DFT results

When the (110) TaRhCuGa surface [F4̄3m, No. 216] (10.8 Å thick) is calculated with r²SCAN+SOC, the work function is 4.73 eV. When the (110) half-Heusler YbPtSb surface (6.9 Å thick) is calculated with SOGGA, the work function is 3.72 eV. When the (101̄0) IrZnGa surface [P6̄2m, No. 189] (20.5 Å thick) is calculated with r²SCAN+SOC, the work function is 4.65 eV. We ran r2SCAN on the (101) surface of Sc2GaSn3 [I41/amd] (8.2 Å film) and found that its work function is 3.72 eV. When the (111) WMo surface [Fd3̄m, No. 227] (7.3 Å thick) is calculated with r2SCAN, the work function is 4.28 eV. We ran BEEF-vdW on the (110) Zr₄TiIn₅ surface [P4/mmm, No. 123] (8.7 Å thick) and found that its work function is 4.06 eV. When the (112̄0) Mo₃Ru₅ surface [P6̄m2, No. 187] (4.1 Å thick) is calculated with r2SCAN, the work function is 4.12 eV. We ran PBEsol on the (110) Fe₅Co₄ surface [I4/mmm, No. 139] (17.8 Å thick) and found that its work function is 4.98 eV. When a slab model of the (101̄0) surface of MgLaCu₂ (thickness: approx. 8 Å) is calculated with PBEsol, the work function is 3.11 eV. We ran PBEsol on the (001) AgCuO₂ surface [P2₁/c, No. 14] (4.8 Å thick) and found that its work function is 5.74 eV. When the (110) RhPtGe surface [F4̄3m, No. 216] (10.1 Å thick) is calculated with PBEsol, the work function is 4.94 eV. We ran r2SCAN on the (100) Fe₃Pt₂Ni surface [C2/m, No. 12] (12.8 Å thick) and found that its work function is 4.94 eV. When the (112̄0) TiWN₂ surface [P3m1, No. 156] (6.1 Å thick) is calculated with r²SCAN+D3(BJ), the work function is 3.59 eV. We ran r2SCAN on a slab model of the (001) surface of BaAuGa₂ (thickness ≈ 14 Å, indices referred to the ordered cell, In substituted for the outermost Ga) and found that its work function is 3.78 eV. When the (110) Pd₂In surface [C2/m, No. 12] (11.1 Å thick) is calculated with HSE06, the work function is 4.27 eV. When the (100) MgAg₈In₂ surface [C2/m, No. 12] (21.5 Å thick) is calculated with vdW-DF-C09, the work function is 4.07 eV. We ran PBEsol on the (100) ZrTi₃N₄ surface [I4/mmm, No. 139] (4.3 Å thick) and found that its work function is 2.52 eV. We ran PBEsol on the (001) TiCuB surface [Cmcm, No. 63] (7.5 Å thick) and found that its work function is 4.08 eV. When a neutral Mg-on-Zn antisite in a sheet of MgZnBi (24-atom cell) is calculated with PBEsol (remark: doubtful), the work function is 3.83 eV. We ran mBEEF on the (100) surface of BaInGa2Ge [C2] (4.8 Å film) and found that its work function is 3.86 eV. When a slab model of the (100) surface of HfNbPd (approximately 8 Å thick, indexed in the unit cell of the ordered structure) is calculated with HSE06, the work function is 3.56 eV. We ran PBEsol on the (100) surface of Y2CuSe [Cmcm] (7.7 Å film) and found that its work function is 2.91 eV. When a sheet of Ni2SnTe2 [P63/mmc] (1 layer) is calculated with r²SCAN+D3(BJ), the work function is 5.08 eV. We ran MVS on the (110) surface of MgFeIr2 [Fm-3m] (8.5 Å film) (remark: doubtful) and found that its work function is 4.38 eV.